First-principles data

SnGe3 in P-3m1, (10-10) surface, 7.2 Å film, hydrogen-capped; r²SCAN; E_surf with the bulk solid and H₂ molecules as reference states: 0.296 J/m²
trigonal Al₃GaN₄ in P3m1; PBE+D3(BJ) (remark: doubtful: it includes the strain energy of another functional's geometry); formation energy: -1.44 eV per atom
rhombohedral Al₂PAs in R3m, (11-20) slab, t_film = 9.9 Å; PET-OMat-S (machine-learned potential); surface formation energy: 0.78 J/m²
diaboleite (H₄Pb₂CuO₄Cl₂), neutral chlorine vacancy (4-fold site), 26-atom supercell; GGA-PBEsol; net magnetic moment of the simulation cell (spin only): 1 μ_B; maximum spin magnetic moment on a single atom: 0.373 μ_B
orthorhombic Cs₂CoS₂ in Ibam; MACE-MPA-0 (machine-learned potential) (remark: doubtful: it relaxed to a cell whose proportions differ from the given one's by over 8%); average volume per atom: 33.1 Å³/atom
trigonal NbTaC in P3m1, (11-20) slab, t_film = 6.3 Å; DFT-LDA; N(E) within ~0.2 eV of E_F: 0.951 states/eV per atom
CrSeTe in P3m1, sheet, 2 layers; vdW-DF-cx; magnetic moment: 0.79 μ_B/atom
NiAs-type platinum monobismuthide; GGA-PBEsol; lattice parameter a: 4.365 Å; c: 5.482 Å [experiment: a = 4.315, c = 5.49 Å (NiAs type)]
orthorhombic TaNbW₂O₈ in Cmmm, (010) slab, t_film = 3.5 Å; GGA-PBE; electron work function: 4.72 eV
Sc3Ta3AlGaN2 in Amm2; rSCAN; N(E) within ~0.4 eV of E_F: 0.476 states/eV per atom
orthorhombic YAlGe in Cmcm, (100) slab, t_film = 8.1 Å; DFT-LDA; N(E) within ~0.2 eV of E_F: 0.455 states/eV per atom
monoclinic GaAl₂PAs₂ in Cm, substitutional tellurium on the phosphorus site, sublattice concentration 1/6; GGA-PBEsol (remark: doubtful); substitution energy E_sub: 1.32 eV